DFT results

formula  space group  system  functional  remark  result
hexagonal La2O3  P-3m1  Hf on La's site, net spin 1 μB at charge 0 and 0 μB at charge -1, in a metastable form at charge 0  DFT-HSE06  one charge is never the lowest (negative U); such values missed their lab check  reorganization energy in charge state 0, from the optimized geometry of charge state -1 0.84 eV; Huang–Rhys factor for lattice relaxation after the charge-state change -1 → 0, evaluated in charge state 0 26; ħω_eff, charge state q = 0, along the 0/-1 configuration coordinate 25 meV; reorganization energy in charge state -1, from the optimized geometry of charge state 0 0.67 eV; Huang–Rhys factor for lattice relaxation after the charge-state change 0 → -1, evaluated in charge state -1 20; ħω_eff, charge state q = -1, along the 0/-1 configuration coordinate 24 meV
clean Ru(0001)  -  band of the skeletal bend at N bonded to two C and Ru (mixed with the skeletal bend at Ru bonded to N and 9 Ru; one mode per cell) at the reacting site after the step SiH3(NiPr2) → SiH3* + NiPr2*, cell covering 1.0 square nanometres  rev-vdW-DF2  such values missed their lab check in r2SCAN+rVV10; the product may have lower forms  band position (harmonic approximation) 526 cm⁻¹
2H-MoSe2  P63/mmc  K on Mo's site  DFT-HSE06  this charge state isn't settled  nearest-neighbour distance dNN of K (neighbour: Se), charge -2 2.79 Å; off-center displacement of K (charge state -2) 0.03 Å; nearest-neighbour distance dNN of K (neighbour: Se), charge -5 2.77 Å; off-center displacement of K (charge state -5) 0.03 Å
clean TiN(100) surface  -  ordered monolayer of the phosphonic acid C6H2F5O3P (R-PO(OH)2 → RPO3H* + ½ H2, R = pentafluorophenyl), coverage 3.2 molecules nm⁻², 2 per surface cell  rev-vdW-DF2  not checked against measurements  grafting energy per molecule from the vapour onto the ungrafted surface (favourable when negative) -3.44 eV; SAM formation energy per area vs the unfunctionalized surface and gas-phase precursor (favorable when negative) -11.0 eV/nm²; bare-substrate work function 3.19 eV
a-Zr2Al2O7  -  one Kr atom, deepest energy well in a single cell, centered 1.58 Å from the closest atom of the undisturbed matrix, with a closest contact of 2.58 Å between Kr and O  r²SCAN+rVV10  not checked against measurements; a learned potential made the glass; bonds of the glass change  E_sol (vs. free gas, < 0 if bound) 2.79 eV; vibrational zero-point contribution to the solution energy E_sol 0.03 eV
amorphous In-Ga-O with In:Ga = 1:2  -  O atom (bonded to 3 Ga; 2.89 Å from the defect) at interstitial H (charge +1; as a hydroxyl; nearest metals Ga at 2.3 Å, Ga at 2.5 Å, Ga at 2.6 Å, In at 2.8 Å and In at 2.9 Å)  HSE06 on r²SCAN geometries  such values missed their lab check; a learned potential made the glass  electric quadrupole coupling constant C_Q of the O-17 nucleus 5.92 MHz
low-density a-InGaZnO4 model with ρ = 5.24 g·cm⁻³  -  O atom (neighbours Zn at 1.93 Å (which has 3 O), In at 2.11 Å (5 O), In at 2.14 Å (5 O); 3.42 Å from the defect) at an O vacancy (charge +2; the missing O was bonded to 2 Ga and 1 Zn; nearest metals Ga at 2.2 Å, Zn at 2.3 Å, Ga at 2.6 Å, Zn at 3.0 Å and Ga at 3.3 Å), broadening of 1 eV, energy axis shifted so the ZnO peak matches experiment  r²SCAN with half a core hole  such values missed their lab check; a learned potential made the glass; the structure isn't a minimum in HSE06; includes a lasting rearrangement of the glass  O K-edge absorption onset at a cross section of 0.25 Mb 530.60 eV; E_centroid (O K-edge XAS, 528–548 eV) 538.48 eV; photon energy of the 1st of 4 absorption maxima at the oxygen K edge 532.3 eV; energy of the 2nd of 4 maxima in the oxygen K-edge X-ray absorption spectrum 534.4 eV; O K-edge absorption peak energy (3rd of 4 peaks) 537.3 eV; X-ray absorption peak energy Ep (O K edge, 4th of 4 peaks) 541.1 eV
Ru(C6H6)* dissociation to Ru* + C6H6* over Al/Ru-terminated RuAl(110)  -  -  harmonic transition-state theory on rev-vdW-DF2  this method missed its lab check on barriers  log10 of the forward rate constant in s⁻¹ at 200 °C 1.5; log10 of the forward rate constant in s⁻¹ at 300 °C 3.3; log10 of the forward rate constant in s⁻¹ at 400 °C 4.5; log10 of the reverse rate constant in s⁻¹ at 300 °C, per site at unit coverages 8.6